First-principles data

MACE-MPA-0 (machine-learned potential) gives MnCuP (P4/nmm) (+2.4% uniaxial strain along [100], other dimensions held) a strain energy of 2.241 meV per atom and a σ (uniaxial, tension positive) of 2.451 GPa.